| compound | system | theory | remark | overall reaction energy per atom removed [eV] |
|---|---|---|---|---|
| fluorinated m-ZrO₂(1̄11), F areal density 18.0 × 10¹⁴ cm⁻² | reaction Zr* + 4 F* + 4 HBr(g) → Zr vacancy + ZrBr4(g) + 4 HF(g) at a top Zr atom (originally bonded to 6 F; already out on the surface, 6.4 Å from its lattice site), reconstructed surface, 1.33 nm² cell | RPBE//r²SCAN+rVV10 | r2SCAN+rVV10 missed its lab check on which materials etch; the surface has many rebuilt forms, and lower ones may exist; the surface is metastable, as it has a lower form | 1.83 |
| six-coordinate site of α-AlF₃(011̄2) | reaction Al* + 3 F* + 3 HCl(g) → Al vacancy + AlCl3(g) + 3 HF(g) at a top Al atom (originally bonded to 6 F), A = 1.92 nm² per surface cell | RPBE//r²SCAN+rVV10 | r2SCAN+rVV10 missed its lab check on which materials etch | 3.94 |